Simulation summary

Na6Si2Se7 (C2/c) was studied in r2SCAN+rVV10, where its nearest neighbours (Si–Se) equals 2.25 Å and its nearest neighbours (Na–Se) equals 2.81 Å.